Computed values

Compound, System, Method, Remark, ¹⁷O quadrupole coupling constant (C_Q) [MHz]
amorphous InGaZnO4 of low density (5.53 g/cm³), "O atom (bonded to 1 In and 3 Zn; 3.70 Å from the defect) at interstitial H (charge +1; as a hydroxyl; nearest metals Ga at 2.3 Å, Zn at 2.6 Å, Zn at 2.9 Å, Zn at 3.6 Å and Zn at 3.6 Å)", HSE06 on r2SCAN geometries, such values missed their lab check; a learned potential made the glass; includes a lasting rearrangement of the glass, 1.72